Calculated properties

Task: estimate the GGA-PBEsol result for O12Ti3Y4 [No. 148].
Answer: enthalpy of formation -3.45 eV per atom

Task: estimate the r²SCAN result for AuCrPPt4 [No. 123].
Answer: enthalpy of formation -0.34 eV per atom

Q: What does PET-OMAD-S (machine-learned potential) give for AlTi4Mo5 [P4/mmm]?
A: The enthalpy of formation is -0.05 eV per atom.

Task: estimate the r²SCAN result for Al6ScY [No. 123].
Answer: enthalpy of formation -0.46 eV per atom

Q: What does LDA give for CO2 [P42/mnm] (started as P41212) (remark: doubtful: it includes the strain energy of another functional's geometry)?
A: The enthalpy of formation is -1.41 eV per atom.

Q: What does PET-MAD-S 1.6 (machine-learned potential) give for CuHg6 [No. 166]?
A: The enthalpy of formation is 0.13 eV per atom.

Task: estimate the GGA-PBEsol result for ErZn5 [No. 191].
Answer: enthalpy of formation -0.29 eV per atom

Q: What does r²SCAN+D3(BJ) give for TaPt3S3Se5 [P3m1]?
A: The enthalpy of formation is -0.57 eV per atom.

Task: estimate the SCAN+rVV10 result for MoGe3S4Se4 [P3m1] (remark: doubtful: it includes the strain energy of another functional's geometry).
Answer: enthalpy of formation -0.26 eV per atom

Task: estimate the LDA result for In3Al4P4Bi3 [R3m] (remark: doubtful: it includes the strain energy of another functional's geometry).
Answer: enthalpy of formation -0.12 eV per atom

Q: What does r²SCAN give for Cl5HSi2 [No. 14] (remark: doubtful: it includes the strain energy of another functional's geometry)?
A: The enthalpy of formation is -1.10 eV per atom.

Q: What does SOGGA give for Ni3PtS6 [No. 148] (R-3 order with 12% unlike pairs) (remark: doubtful: it includes the strain energy of another functional's geometry)?
A: The enthalpy of formation is -0.36 eV per atom.

Task: estimate the HSE06 result for Cu2S2Se2TiZn [No. 39] (remark: doubtful: it includes the strain energy of another functional's geometry).
Answer: enthalpy of formation -0.73 eV per atom

Q: What does vdW-DF2 give for Cd2Pb3S5 [No. 139] (remark: doubtful: it includes the strain energy of another functional's geometry)?
A: The enthalpy of formation is -0.63 eV per atom.

Task: estimate the GGA-PBEsol result for Cd2HgS4Sn [No. 65].
Answer: enthalpy of formation -0.40 eV per atom

Q: What does GGA-PBEsol give for CdGeInTe4Tl [No. 23]?
A: The enthalpy of formation is -0.19 eV per atom.

Task: estimate the LDA result for Zn4GeSb3 [Pm-3m] (remark: doubtful: it includes the strain energy of another functional's geometry).
Answer: enthalpy of formation 0.17 eV per atom

Task: estimate the MACE-MPA-0 (machine-learned potential) result for germanium(IV) oxide [No. 61].
Answer: enthalpy of formation -1.74 eV per atom
In the lab, GeO2 (amorphous) shows a formation enthalpy of -128.4 kcal/mol (298 K).

Task: estimate the HSE06 result for K2H2Te [C2/c].
Answer: enthalpy of formation -0.68 eV per atom

Task: estimate the AM05 result for AgCrNb2 [No. 123] (remark: doubtful: it includes the strain energy of another functional's geometry).
Answer: enthalpy of formation 0.22 eV per atom

Q: What does r²SCAN give for Ge8S3Se4Te [No. 123]?
A: The enthalpy of formation is -0.09 eV per atom.

Task: estimate the OFR2 result for AlYZn2 [No. 225].
Answer: enthalpy of formation -0.31 eV per atom

Q: What does MACE-MPA-0 (machine-learned potential) give for Cu3P2 [P42/nmc]?
A: The enthalpy of formation is 0.02 eV per atom.

Q: What does HSE06 give for PtTa [No. 221]?
A: The enthalpy of formation is -0.34 eV per atom.